Calculations on Ba3Ca3S5 (No. 12) ((2+2) SL) with PET-OMAD-S (machine-learned potential) yield a G_VRH of 28.34 GPa, an E_VRH of 69.89 GPa, a polycrystalline Poisson's ratio ν (Hill average) of 0.233, a polycrystalline P-wave velocity of 4.745 km s⁻¹, a speed of sound (shear waves, polycrystal) of 2.800 km s⁻¹ and a Debye temperature ΘD from the average sound velocity of 300.9 K.
Calculations on Sr4BiSbBr2 (P2/m) (1 + 1 superlattice) with DFT (PBEsol) yield a calculated band-gap energy of 0.70 eV.
Calculations on ordered CdSe0.5S0.5 (No. 156) ((1+1) SL) with HSE06 hybrid DFT yield a V/N of 27.2 A^3/atom.
Calculations on TiAu5 (Cmmm) with MS0 yield a net magnetic moment μ of 0.17 Bohr magnetons per atom.
With DFT (PBEsol), we obtain for CoMn2NiSi2 (No. 26) ((1+1) SL) a net magnetic moment μ of 0.93 Bohr magnetons per atom.
With SOGGA, we obtain for AlGaTe3 (No. 44) ((1+1) SL) a V/N of 33.8 A^3/atom.
Calculations on AgCuSSeSr2Te4Y2 (No. 38) ((1+1) SL) with r2SCAN meta-GGA yield a density ρ of 5.687 g/cc, a nearest-neighbor distance averaged over all atoms of 2.750 angstrom, a lattice constant a of 10.71 angstrom, a unit-cell edge length b of 4.322 angstrom, a cell parameter along the c axis of 14.46 angstrom and an average bond length from Cu to its 4 closest atoms of 2.582 angstrom.
Calculations on Hf4C2TeSe (R3m) (2 + 2 superlattice) with r2SCAN meta-GGA yield a mean density of states in a window of roughly ±0.4 eV centred on EF of 0.154 states/eV per atom.